{"compound": "In2TeSe", "space_group": "Cm", "system": "sheet, 1 layer", "method": "LDA", "remark": "doubtful", "electron affinity [eV]": 4.25}
{"compound": "(10-10) wurtzite CdTe surface", "system": "7.9 Å thin film", "method": "HSE06@PBE", "electron affinity [eV]": 3.59, "lab value": "CdTe (F-43m): electron affinity = 4.28 eV (p-type)"}
{"compound": "InP", "system": "(110)-cut slab, around 10 angstroms thick, outermost phosphorus swapped out for arsenic", "method": "HSE06@PBE", "electron affinity [eV]": 3.75}
{"compound": "MgO", "space_group": "Fm-3m", "system": "(001) surface, 8.5 Å film", "method": "vdW-DF", "electron affinity [eV]": 1.49, "lab value": "MgO (Fm-3m): electron affinity = 0.85 eV"}
{"compound": "(11-20) CdZnSSe surface", "space_group": "R3m", "system": "6.0 Å thin film", "method": "GGA-PBEsol", "electron affinity [eV]": 4.00}
{"compound": "Ga2PAs", "space_group": "P3m1", "system": "(11-20) surface, 7.8 Å film", "method": "LDA", "electron affinity [eV]": 4.09}
{"compound": "(11-20) CsAsF6 surface", "space_group": "R-3", "system": "11.1 Å thin film", "method": "HSE06@PBE", "electron affinity [eV]": 2.86}
{"compound": "(1 1 0) BaWO4 surface", "space_group": "I41/amd", "system": "5.7 Å thin film", "method": "r²SCAN", "electron affinity [eV]": 2.21}